According to GGA-PBE, a sheet of BiAsS3 has an ionization potential of 6.18 eV.
At the r²SCAN level, a two-dimensional structure of MoTe2 (+1.6% uniaxial strain in its plane, at right angles to a shortest lattice vector) shows an ionization potential of 5.10 eV.
At the RPBE level, a sheet of Hf3Zr2S10 (+1.5% uniaxial strain along a shortest lattice vector) shows an ionization potential of 6.39 eV.
According to PBE+D3(BJ), a sheet of MgCdCl4 (+2% uniaxial strain in its plane, at right angles to a shortest lattice vector) has an ionization potential of 7.98 eV.
According to GGA-PBEsol, a sheet of ZrS2 has an ionization potential of 6.84 eV.
At the PW91 level, a sheet of AsSbSeTe2 (remark: doubtful) shows an ionization potential of 5.65 eV.
At the LDA level, a sheet of ScSbSe2Te (remark: doubtful) shows an ionization potential of 5.28 eV.
At the GGA-PBEsol level, a two-dimensional structure of CdSnSe2 (remark: doubtful) shows an ionization potential of 4.85 eV.
According to HSE, a two-dimensional structure of AlLiCl4 has an ionization potential of 8.61 eV.
At the HSE06@PBE level, a sheet of Al5Ga3Te4Se4 (remark: doubtful) shows an ionization potential of 5.46 eV.
According to GGA-PBE, a two-dimensional structure of Ga2S3 (remark: doubtful) has an ionization potential of 6.52 eV.
According to r²SCAN, a sheet of PbSe has an ionization potential of 4.50 eV.
At the GGA-PBE level, a sheet of InGaSe2 (+0.75% biaxial strain in its plane) (remark: doubtful) shows an ionization potential of 5.93 eV.
According to HSE, a two-dimensional structure of SnMg2Br6 has an ionization potential of 6.98 eV.
At the rev-vdW-DF2 level, a two-dimensional structure of SnSe2 (on the lattice of SnS2) shows an ionization potential of 5.71 eV.
At the HSE06@PBE level, a two-dimensional structure of BiSb3Se4Te2 (+1.6% biaxial strain in its plane) shows an ionization potential of 5.95 eV.